Calculated properties

* Al(NMe2)3 adsorbed on Si(100)-(2×1), with one Cl on each dimer atom, undissociated, 0.85 molecules/nm²: r2SCAN+rVV10 (remark: not checked against measurements; the gap nearly closes, so it's sensitive to the cell and method; counts from the monomer, though the vapour can be largely dimers; at best metastable, as a reacted form is lower in r2SCAN+rVV10) E_ads (negative for stable adsorption) -0.57 eV
* a 6-atom Cu cluster on bare θ-TaN(0001), ending in Ta, lowest form found, unreacted with the surface: PBEsol (remark: the same calculation in r2SCAN+rVV10 missed its lab check; a larger cell may hold a lower, longer shape) per-atom dissociation energy of the supported cluster into isolated adatoms 0.24 eV, energy cost of splitting off one atom as an isolated adatom 0.32 eV, energy per atom relative to the bulk metal -0.25 eV, per-atom atomization energy of the supported cluster, to free atoms and the bare surface 4.33 eV, dissociation energy into adsorbed 4-atom and 2-atom clusters 0.52 eV, dissociation energy into adsorbed 3-atom and 3-atom clusters 0.49 eV
* sinoite (disilicon dinitride oxide), fluorine replacing oxygen (F_O), best-case growth conditions for incorporation, μ_F = -4.32 eV and μ_O = -4.66 eV with the elemental standard states as zero: r2SCAN with HSE06 band edges (remark: not checked against measurements) formation energy in the +1 charge state with the Fermi level at the valence band maximum -1.83 eV, formation energy in the 0 charge state with the Fermi level at the valence band maximum 2.70 eV, formation energy in the -1 charge state with the Fermi level at the valence band maximum 5.90 eV, formation energy with the Fermi level at midgap 1.48 eV
* Y-doped tetragonal (P42/nmc) Hf₀.₂₅Zr₀.₇₅O₂ with Y on 12.5% of cation sites and compensating vacancies on 3.12% of O sites, σ = 0, single SQS configuration, Zr₂₁Hf₇Y₄O₆₂: HSE06 (remark: not checked against measurements; the tetragonal cell is distorted, and is tetragonal only on average) calculated band gap (counting any defect levels) 5.64 eV